Simulation summary

At the r2SCAN+rVV10 level, anatase TiO2 co-doped with 2 P on Ti and 2 N on O sites per 8 formula units (stress-free P21 structure, lowest-energy arrangement identified) (remark: not checked against measurements) shows an effective coordination number (ECoN) of P of 3.9, a Δr_max(P) from the ideal site of 1.00 Å, a Δr_max(O) from the ideal site of 0.92 Å and a Δr_max(N) from the ideal site of 0.22 Å.